- Sc4NiRu2Sn (R-3m): r2SCAN avg. Bader charge (Sc) 1.49 e, avg. Bader charge (Ni) -1.22 e, avg. Bader charge (Ru) -1.80 e, avg. Bader charge (Sn) -1.14 e
- monoclinic Nb₂O₂F₃ (C2/c): r2SCAN avg. Bader charge (Nb) 2.33 e, avg. Bader charge (O) -1.21 e, avg. Bader charge (F) -0.75 e